DFT results

AlInS₃ [R3m, #160] was studied in r2SCAN, where its conduction-band effective mass equals 0.26 m_e. Within PBEsol, Cd₂SSnTe₂ [P-3m1, #164] is found to have an atomic volume of 25.7 Å3/atom. Within PET-OMAD-S (machine-learned potential), Ir₂MoTiY [I-4m2, #119] is found to have a Hill-averaged shear modulus GH of 50.50 GPa, an aggregate Young's modulus Y (VRH) of 138.1 GPa, an elastic modulus C11 of 250.3 GPa, an elastic modulus C12 of 126.8 GPa, an elastic modulus C13 of 142.8 GPa and an elastic modulus C33 of 233.3 GPa. CoCuNbNi [Pmmm, #47] was studied in PBEsol (remark: without LO-TO splitting), where its ω_max(Γ) equals 254 cm^-1. SrCaAu2Ga2 [P-3m1] (-3% uniaxial strain along [0001]) was studied in PBEsol, where its energy relative to the unstrained structure equals 3.011 meV per atom and its applied uniaxial stress (σ > 0 for tension) equals -1.599 GPa. Within revTPSS, BaBrHSe [P6₃mc, #186] is found to have a directionally averaged hole effective mass (harmonic mean) of 1.633 m_e. PSSe₂Y₄ [P2/m, #10] was studied in PBEsol, where its ΔHf equals -1.95 eV/atom. CdHg3STe3 [Amm2] was studied in PBEsol, where its Hill-averaged shear modulus GH equals 13.68 GPa, its aggregate Young's modulus Y (VRH) equals 37.23 GPa, its Poisson's ratio νH in the Hill approximation equals 0.361, its polycrystalline P-wave velocity equals 2.935 km/s, its transverse elastic wave velocity in the polycrystal equals 1.368 km/s and its Debye characteristic temperature from elastic data equals 144.3 K. C₂N₂Te [Cmce, #64] (at 3 gigapascals) was studied in HLE16, where its conduction-band effective mass equals 1.15 m_e. Hf₂PtS₂Se₄ [Cm, #8] was studied in rev-vdW-DF2, where its atomic volume equals 23.0 Å3/atom. Within rev-vdW-DF2, ordered GeS₀.₂₅Se₀.₇₅ [Pm, #6] (+2% strain along [010], no Poisson relaxation) (remark: doubtful) is found to have a conduction-band effective mass of 0.26 m_e. Within r²SCAN+rVV10, ordered W₀.₅Mo₀.₅ [Cmm2, #35] (biaxially strained by +3% in the (001) plane) is found to have a near-Fermi-level density of states (DOS, window half-width ≈ 0.2 eV) of 0.498 states/eV per atom.